Simulation summary

r²SCAN gives Ag4CdSi2S7 [Cc] (remark: signs depend on the cell's orientation) a r33 (electronic contribution) of 1.68 pm/V, a r13 (electronic contribution) of -0.88 pm/V, a r51 (electronic contribution) of -0.82 pm/V, a r21 (electronic contribution) of 0.92 pm/V, a r62 (electronic contribution) of 0.89 pm/V and a r42 (electronic contribution) of 0.02 pm/V.

HSE06 + spin-orbit coupling predicts that n-type carriers in rhombohedral Sb2Se3 has a peak thermoelectric power factor per relaxation time at 300 K for a thermopower magnitude of 100 μV/K or more of 1.4 ×10¹⁰ W/(m K² s) and a peak thermoelectric power factor per relaxation time at 600 K for a thermopower magnitude of 100 μV/K or more of 6.7 ×10¹⁰ W/(m K² s).

HSE06 predicts that monoclinic double perovskite La2MgHfO6 has an optical permittivity ε_opt of 4.09, a refractive index n of 2.02, an optical birefringence of 0.039, a sub-bandgap reflectance of 0.115 and an electronic polarisability of 15.9 Å³ per formula unit.

HSE06 + spin-orbit coupling gives n-type carriers in C12H24CaCl2N6O7 [C2] a maximum PF/τ at 300 K of 13 ×10¹⁰ W/(m K² s), a maximum PF/τ at 600 K of 14 ×10¹⁰ W/(m K² s) and a maximum PF/τ at 900 K of 14 ×10¹⁰ W/(m K² s).

HSE06 predicts that Sr2SnS3F2 [Pnma] has an optical permittivity ε_opt of 4.09, a refractive index n of 2.02, an optical birefringence of 0.088, a sub-bandgap reflectance of 0.114 and an electronic polarisability of 20.4 Å³ per formula unit.

r²SCAN predicts that BaGa4Sb2O12 [I4/m] (at 600 K) has a frequency below which phonons contribute 50% of κ_L in 100 nm grains of 74 cm⁻¹ and a frequency below which phonons contribute 90% of κ_L in 100 nm grains of 231 cm⁻¹.

r2SCAN + spin-orbit coupling gives holes in NaInCr2O8·2H2O [C2/m] a Seebeck coefficient at 900 K and a carrier concentration of 1e+18 cm⁻³ of 843 μV/K, a Seebeck coefficient at 900 K and a carrier concentration of 1e+19 cm⁻³ of 645 μV/K, a Seebeck coefficient at 900 K and a carrier concentration of 1e+20 cm⁻³ of 447 μV/K and a Seebeck coefficient at 900 K and a carrier concentration of 1e+21 cm⁻³ of 252 μV/K.

r2SCAN+U predicts that HfV2O6 [C2/m] (at 300 K) has a median free path ℓ of the phonons that carry heat of 37 nm, a κ-weighted median phonon speed of 3.0 km s⁻¹ and a median lifetime of the phonons responsible for heat conduction of 10 ps.

HSE06 + spin-orbit coupling gives p-type transport in jervisite (NaScSi2O6) a maximum PF/τ at 300 K of 6.1 ×10¹⁰ W/(m K² s), a maximum PF/τ at 600 K of 15 ×10¹⁰ W/(m K² s) and a maximum PF/τ at 900 K of 20 ×10¹⁰ W/(m K² s).

r²SCAN predicts that La3AgSiS7 [P6_3] (at 300 K) has a median speed of the phonons responsible for heat conduction along the easiest heat-flow direction of 1.7 km s⁻¹ and a κ-weighted median phonon lifetime for transport along the most conductive direction of 14 ps.

r²SCAN gives Sr2SnF8 [C2/m] a convex hull distance ΔE_hull of 8 meV atom⁻¹, an E_coh of 4.84 eV atom⁻¹, a ρ of 4.27 g/cm^3 and a DFT+SOC formation energy of -3.571 eV atom⁻¹.

r²SCAN gives LiIO3 [P4_2/n] a centroid of the Li-projected phonon DOS of 403 cm⁻¹, a centroid of the I-projected phonon DOS of 189 cm⁻¹ and a centroid of the O-projected phonon DOS of 409 cm⁻¹.

r2SCAN + spin-orbit coupling predicts that CuGePS [R3m] (remark: The undoped crystal's own electrons and holes change the coefficient by 10 μV/K or more up to 10¹⁹ per cm³ at 300 K, up to 10²⁰ at 600 K and up to 10²⁰ at 900 K, and the second set's often at heavier doping and lower temperature too. Those values, of which some even have their sign reversed, hang on the gap, and on giving electrons and holes the same relaxation time. r2SCAN usually makes a gap too narrow. HSE06 gives these bands a gap of 0.63 eV) has an undoped Seebeck coefficient at 300 K in the density-of-states scattering model of -104 μV/K, an undoped Seebeck coefficient at 600 K in the density-of-states scattering model of -96 μV/K and an undoped Seebeck coefficient at 900 K in the density-of-states scattering model of -88 μV/K.

r2SCAN+U gives MgMnTeO6 [P312] a total magnetic moment per atom of 0.00 μB/atom.

r²SCAN predicts that strontium cadmium iridium oxide (Sr3CdIrO6) [R-3c] (at 300 K) has a median free path ℓ of the phonons that carry heat of 24 nm, a κ-weighted median phonon speed of 2.5 km s⁻¹ and a median lifetime of the phonons responsible for heat conduction of 8.1 ps.

r²SCAN predicts that platinum indium oxide (Pt2In2O7) [Fd-3m] has an optical permittivity ε_opt of 6.79, an ionic contribution to the dielectric constant of 6.32, a refractive index n of 2.61, an optical birefringence of 0.000, a sub-bandgap reflectance of 0.198 and an electronic polarisability of 19.6 Å³ per formula unit.

r2SCAN + spin-orbit coupling gives n-type carriers in hexagonal LiCdBO3 a Seebeck coefficient at 600 K and a carrier concentration of 1e+18 cm⁻³ of -492 μV/K, a Seebeck coefficient at 600 K and a carrier concentration of 1e+19 cm⁻³ of -297 μV/K and a Seebeck coefficient at 600 K and a carrier concentration of 1e+20 cm⁻³ of -123 μV/K.

r2SCAN + spin-orbit coupling predicts that p-type transport in MgHfPd2Bi2 intermetallic [I-42d] (remark: The undoped crystal's own electrons and holes change the coefficient by 10 μV/K or more up to 10¹⁹ per cm³ at 300 K, up to 10²⁰ at 600 K and up to 10²⁰ at 900 K, and the second set's often at heavier doping and lower temperature too. Those values hang on the overlap, and on giving electrons and holes the same relaxation time. HSE06 gives these bands no gap) has a Seebeck coefficient at 900 K and a carrier concentration of 1e+18 cm⁻³ of 22 μV/K, a Seebeck coefficient at 900 K and a carrier concentration of 1e+19 cm⁻³ of 29 μV/K, a Seebeck coefficient at 900 K and a carrier concentration of 1e+20 cm⁻³ of 88 μV/K and a Seebeck coefficient at 900 K and a carrier concentration of 1e+21 cm⁻³ of 95 μV/K.

r2SCAN+rVV10 gives CuAsO4 [C2/m] a centroid of the Cu-projected phonon DOS of 283 cm⁻¹, a centroid of the As-projected phonon DOS of 291 cm⁻¹ and a centroid of the O-projected phonon DOS of 511 cm⁻¹.

r²SCAN predicts that La4Zr3O12 [P-1] has a 1D u_rms(La) at 298 K of 0.068 angstrom, a 1D u_rms(Zr) at 298 K of 0.063 angstrom and a 1D u_rms(O) at 298 K of 0.084 angstrom.

r2SCAN+rVV10 predicts that Nd4S3Br6 [C2/c] has a vibrational free energy at 50 K of 24 meV atom⁻¹, a vibrational free energy at 100 K of 18 meV atom⁻¹, a vibrational free energy at 200 K of -7 meV atom⁻¹, a vibrational free energy at 298 K of -43 meV atom⁻¹, a vibrational free energy at 600 K of -199 meV atom⁻¹ and a vibrational free energy at 1000 K of -464 meV atom⁻¹.

r2SCAN+U gives Li2FeBr4 [Cmmm] a vibrational free energy at 50 K of 25 meV atom⁻¹, a vibrational free energy at 100 K of 19 meV atom⁻¹, a vibrational free energy at 200 K of -4 meV atom⁻¹, a vibrational free energy at 298 K of -39 meV atom⁻¹, a vibrational free energy at 600 K of -190 meV atom⁻¹ and a vibrational free energy at 1000 K of -450 meV atom⁻¹.

r²SCAN gives Nd3Sb5O12 [I-43m] an optical permittivity ε_opt of 4.54, an ionic contribution to the dielectric constant of 15.0, a refractive index n of 2.13, an optical birefringence of 0.000, a sub-bandgap reflectance of 0.130 and an electronic polarisability of 43.5 Å³ per formula unit.

r2SCAN+U+rVV10 predicts that rubidium molybdenum bromide (RbMoBr6) [C2/c] has a vibrational free energy at 50 K of 18 meV atom⁻¹, a vibrational free energy at 100 K of 9 meV atom⁻¹, a vibrational free energy at 200 K of -22 meV atom⁻¹, a vibrational free energy at 298 K of -65 meV atom⁻¹, a vibrational free energy at 600 K of -241 meV atom⁻¹ and a vibrational free energy at 1000 K of -534 meV atom⁻¹.

r2SCAN+U gives Sr2MnAsO6 [I4/m] a vibrational free energy at 50 K of 61 meV atom⁻¹, a vibrational free energy at 100 K of 60 meV atom⁻¹, a vibrational free energy at 200 K of 50 meV atom⁻¹, a vibrational free energy at 298 K of 33 meV atom⁻¹, a vibrational free energy at 600 K of -57 meV atom⁻¹ and a vibrational free energy at 1000 K of -233 meV atom⁻¹.

r2SCAN + spin-orbit coupling gives p-type transport in yttrium aluminum silicide (YAlSi) [Cmcm] (remark: The undoped crystal's own electrons and holes change the coefficient by 10 μV/K or more up to 10²¹ per cm³ at 300 K, up to 10²¹ at 600 K and up to 10²¹ at 900 K, and the second set's often at heavier doping and lower temperature too. Those values hang on the overlap, and on giving electrons and holes the same relaxation time. r2SCAN can close a real gap) a Seebeck coefficient at 300 K and a carrier concentration of 1e+18 cm⁻³ of 4 μV/K, a Seebeck coefficient at 300 K and a carrier concentration of 1e+19 cm⁻³ of 4 μV/K, a Seebeck coefficient at 300 K and a carrier concentration of 1e+20 cm⁻³ of 4 μV/K and a Seebeck coefficient at 300 K and a carrier concentration of 1e+21 cm⁻³ of 3 μV/K.

HSE06 gives SrGeRuO5 [C2/c] an optical permittivity ε_opt of 5.52, a refractive index n of 2.35, an optical birefringence of 0.858, a sub-bandgap reflectance of 0.162 and an electronic polarisability of 14.7 Å³ per formula unit.

r²SCAN predicts that titanium phosphide (TiP2) [Pnma] has a 1D u_rms(Ti) at 0 K of 0.038 angstrom and a 1D u_rms(P) at 0 K of 0.046 angstrom.

r²SCAN predicts that Ca2CuFeO3S [P4/nmm] (remark: without LO-TO splitting) has an ω_max(Γ) of 672 cm⁻¹.

r²SCAN gives CdGaPS [R3m] a d_NN(Ga–S) of 2.33 angstrom, a d_NN(Ga–P) of 2.39 angstrom and a d_NN(Cd–P) of 2.52 angstrom.

r²SCAN gives bismuth iridium oxide (Bi4Ir6O19) [I23] a vibrational free energy at 50 K of 62 meV atom⁻¹, a vibrational free energy at 100 K of 59 meV atom⁻¹, a vibrational free energy at 200 K of 46 meV atom⁻¹, a vibrational free energy at 298 K of 26 meV atom⁻¹, a vibrational free energy at 600 K of -73 meV atom⁻¹ and a vibrational free energy at 1000 K of -259 meV atom⁻¹.

r2SCAN+rVV10 gives Sn2P2Se6 [P2_1/c] (at 300 K) a median free path ℓ of the phonons that carry heat of 15 nm, a κ-weighted median phonon speed of 1.7 km s⁻¹ and a median lifetime of the phonons responsible for heat conduction of 7.7 ps.